Q: What does DD-RSH-CAM give for a Cl interstitial defect (Cl_{i}) in rhombohedral BaO3Ti (remark: this charge state isn't settled)?
A: The distance from the Cl atom to its nearest neighbour, O (charge +5) is 1.63 Å.

Q: What does r²SCAN give for a Cl interstitial defect (Cl_{i}) in A-type La2O3 (remark: this charge state isn't settled)?
A: The distance from the Cl atom to its nearest neighbour, O (charge -1) is 2.67 Å.

Q: What does HSE06 give for interstitial Cl in α-Ga2O3 in R-3c?
A: The distance from the Cl atom to its nearest neighbour, O (charge +5) is 1.50 Å, the distance from the Cl atom to its nearest neighbour, O (charge +3) is 1.76 Å and the distance from the Cl atom to its nearest neighbour, Ga (charge +1) is 2.21 Å.

Task: estimate the HSE06 result for a Cl interstitial defect (Cl_{i}) in monoclinic O2Zr in No. 14.
Answer: distance from the Cl atom to its nearest neighbour, O (charge +3) 1.81 Å, distance from the Cl atom to its nearest neighbour, O (charge +1) 1.85 Å and distance from the Cl atom to its nearest neighbour, O (charge -1) 2.46 Å

Q: What does r²SCAN give for a Cl interstitial defect (Cl_{i}) in ferroelectric LiNbO3 in No. 161 (remark: the guest may have taken a host atom's site)?
A: The distance from the Cl atom to its nearest neighbour, O (charge +3) is 1.63 Å and the distance from the Cl atom to its nearest neighbour, O (charge +1) is 1.76 Å.

Q: What does r²SCAN give for interstitial Cl in ferroelectric LiTaO3 in R3c?
A: The distance from the Cl atom to its nearest neighbour, O (charge +5) is 1.59 Å and the distance from the Cl atom to its nearest neighbour, Li (charge -1) is 2.12 Å.

Q: What does r²SCAN give for a Cl interstitial defect (Cl_{i}) in sapphire (Al2O3)?
A: The distance from the Cl atom to its nearest neighbour, O (charge +3) is 1.76 Å.